DFT results

Within r2SCAN, an O atom (bonded to 1 In, 1 Ga and 1 Zn; 3.13 Å from the defect) at an O vacancy holding two H (charge +2; as one H on metal and a hydroxyl; the missing O was bonded to 1 In, 1 Ga and 1 Zn; nearest metals Ga at 2.1 Å, Zn at 2.2 Å, In at 2.7 Å, Ga at 2.8 Å and Zn at 3.1 Å) in amorphous phase of In-Ga-Zn-O with 1:4:1 cation stoichiometry (remark: such values missed their lab check; a learned potential made the glass) is found to have a quadrupole coupling C_Q of ¹⁷O of 5.59 MHz and a field-gradient asymmetry η of 0.55.
An O atom (bonded to 1 In and 3 Ga at 1.90 to 2.15 Å) in a-In-Ga-O (cation ratio In:Ga = 1:2) (defect-free, quenched sample 7) was studied in r2SCAN (remark: such values missed their lab check; a learned potential made the glass; the sign means little, as η is near 1), where its quadrupole coupling C_Q of ¹⁷O equals -3.42 MHz and its field-gradient asymmetry η equals 0.97.
Within r2SCAN, an O atom (bonded to 1 In, 2 Ga and 1 Zn at 1.93 to 2.30 Å) in amorphous phase of In-Ga-Zn-O with 1:2:1 cation stoichiometry (defect-free, quenched sample 7) (remark: such values missed their lab check; a learned potential made the glass) is found to have a quadrupole coupling C_Q of ¹⁷O of 1.06 MHz and a field-gradient asymmetry η of 0.56.
Within LAK on r2SCAN geometries, an O atom (neighbours Ga at 2.02 Å (which has 5 O), In at 2.11 Å (4 O), In at 2.14 Å (5 O); 2.54 Å from the defect) at an O vacancy (charge 0; the missing O was bonded to 2 In and 2 Ga; nearest metals Ga at 1.6 Å, In at 2.0 Å, In at 2.2 Å, Ga at 2.2 Å and Zn at 3.5 Å) in amorphous phase of In-Ga-Zn-O with 2:3:1 cation stoichiometry (remark: such values missed their lab check; a learned potential made the glass) is found to have a quadrupole coupling C_Q of ¹⁷O of 4.84 MHz and a field-gradient asymmetry η of 0.34.
Within r2SCAN, an O atom (bonded to 3 Ga; 3.13 Å from the defect) at an O vacancy (charge 0; the missing O was bonded to 3 Ga; nearest metals Ga at 1.5 Å, Ga at 2.0 Å, Ga at 2.1 Å, In at 3.5 Å and Ga at 3.7 Å) in amorphous In-Ga oxide (In:Ga = 1:5) (remark: such values missed their lab check; a learned potential made the glass) is found to have a quadrupole coupling C_Q of ¹⁷O of 5.43 MHz and a field-gradient asymmetry η of 0.68.
Within LAK on r2SCAN geometries, an O atom (neighbours Ga at 1.82 Å (which has 4 O), Ga at 1.84 Å (4 O), In at 2.24 Å (6 O); 1.98 Å from the defect) at an O vacancy (charge +2; the missing O was bonded to 1 In and 2 Ga; nearest metals Ga at 2.2 Å, Ga at 2.3 Å, In at 2.5 Å, Ga at 2.8 Å and Ga at 3.6 Å) in a-In-Ga-O (cation ratio In:Ga = 1:1) (remark: such values missed their lab check; a learned potential made the glass; the sign means little, as η is near 1) is found to have a quadrupole coupling C_Q of ¹⁷O of 4.51 MHz and a field-gradient asymmetry η of 0.95.
Within r2SCAN, an O atom (bonded to 3 In and 1 Zn at 2.09 to 2.20 Å) in a-In-Zn-O (cation ratio In:Zn = 2:1) (defect-free, quenched sample 6) (remark: such values missed their lab check; a learned potential made the glass) is found to have a quadrupole coupling C_Q of ¹⁷O of 3.10 MHz and a field-gradient asymmetry η of 0.77.
An O atom (bonded to 2 In and 2 Zn; 3.95 Å from the defect) at an O vacancy (charge +2; the missing O was bonded to 3 In; nearest metals In at 2.1 Å, In at 2.3 Å, In at 2.4 Å, In at 3.0 Å and In at 3.2 Å) in amorphous phase of In-Ga-Zn-O with 5:1:6 cation stoichiometry was studied in r2SCAN (remark: such values missed their lab check; a learned potential made the glass), where its quadrupole coupling C_Q of ¹⁷O equals 6.04 MHz and its field-gradient asymmetry η equals 0.18.
Within HSE06 on r2SCAN geometries, an O atom (bonded to 1 In, 1 Ga and 1 Zn at 1.89 to 2.07 Å) in amorphous In-Ga-Zn oxide (In:Ga:Zn = 1:3:6) (defect-free, quenched sample 5) (remark: such values missed their lab check; a learned potential made the glass) is found to have a quadrupole coupling C_Q of ¹⁷O of 4.11 MHz.
Within HSE06 on r2SCAN geometries, an O atom (bonded to 2 Ga and 1 Zn at 1.85 to 1.93 Å) in amorphous phase of In-Ga-Zn-O with 1:3:2 cation stoichiometry (defect-free, quenched sample 8) (remark: such values missed their lab check; a learned potential made the glass) is found to have a quadrupole coupling C_Q of ¹⁷O of 5.03 MHz.
Within r2SCAN, an O atom (bonded to 2 In and 1 Zn at 1.93 to 2.10 Å) in a-In-Zn-O (cation ratio In:Zn = 5:1) (defect-free, quenched sample 6) (remark: such values missed their lab check; a learned potential made the glass) is found to have a quadrupole coupling C_Q of ¹⁷O of 5.38 MHz and a field-gradient asymmetry η of 0.33.
Within r2SCAN, an O atom (bonded to 2 Ga and 1 Zn; 3.10 Å from the defect) at interstitial H (charge +1; as a hydroxyl; nearest metals Ga at 2.5 Å, Zn at 2.6 Å, Zn at 2.9 Å, Zn at 2.9 Å and Zn at 3.0 Å) in a-Ga-Zn-O (cation ratio Ga:Zn = 1:5) (remark: such values missed their lab check; a learned potential made the glass) is found to have a quadrupole coupling C_Q of ¹⁷O of 4.82 MHz and a field-gradient asymmetry η of 0.74.